Crystal, System, Method, Remark, Result
clean α-quartz SiO2(0001) with siloxane-bridge termination, "etch step (*O)2SiF2 + HF(g) + NH3(g) → (*O)SiF3 + *OH + NH3(g) (HF breaking the Si-O back bond, with NH3 as the proton's relay; once the site has reacted with 2 HF), computational cell spanning 1.44 nm² in the surface plane", rev-vdW-DF2//r²SCAN+rVV10, not checked against measurements; a better way to the gas may need less, E_des of the gaseous product 0.80 eV
hydroxylated β-Ga2O3(010) with surface densities of 5.8 nm⁻² terminal OH and 5.8 nm⁻² bridging OH, "etch step *Ga + *OH + HBr(g) → *Ga-Br + H2O(g) (HBr turning OH into H2O), computational cell spanning 1.37 nm² in the surface plane", r²SCAN+rVV10, not checked against measurements; a better way to the gas may need less, E_des of the gaseous product 1.41 eV
"NH2/NH-terminated β-Si3N4(0001) (6.0 and 6.0 nm⁻², respectively)", "etch step (*N)2(*NH)Si(NH2) + HF(g) + H2O(g) → (*N)(*NH)SiF(NH2) + *NH + H2O(g) (HF breaking the Si-N back bond (to *N), with H2O as the proton's relay), simulation cell with a 1.50 nm² cross-section parallel to the surface", RPBE//r²SCAN+rVV10, not checked against measurements; a better way to the gas may need less, energy to desorb the gaseous product 0.23 eV
"chlorinated monoclinic HfO2(-111), with 9.2 Cl per nm²", "ligand transfer Cl* + HCOOH → HCOO* + HCl, which hands HCOO to a top Hf atom (originally bonded to 4 O and 3 Cl), 1.31 nm² cell", rev-vdW-DF2//r²SCAN+rVV10, not checked against measurements; a far lower form of the product probably exists; includes a rearrangement after desorption; includes the strain of a crowded layer; the product has a lower form, energy to desorb the gaseous product -0.16 eV
RuAl(110) with 4.0 chlorine atoms per square nanometre on the terrace, "etch step *RuCl + *Cl → RuCl2(g) (the Ru is an adatom, and takes Cl from the terrace), simulation cell with a 1.00 nm² cross-section parallel to the surface", r²SCAN+rVV10, not checked against measurements; its electronic state is in doubt; r2SCAN+rVV10's magnetism here may be an artefact; the open-shell product is less sure; the product is barely a minimum, energy to desorb the gaseous product 4.02 eV
3/4-ML Cl-covered GaN(0001) (ML = one Cl per top Ga), "ligand transfer Cl* + Hacac → acac* + HCl, which hands acac to a top Ga atom (originally bonded to 3 N and 2 Cl), simulation cell with a 1.05 nm² cross-section parallel to the surface", r²SCAN+rVV10, not checked against measurements; includes a rearrangement after desorption; other bonds change too; the polar slab has an unscreened field, energy to desorb the gaseous product -0.19 eV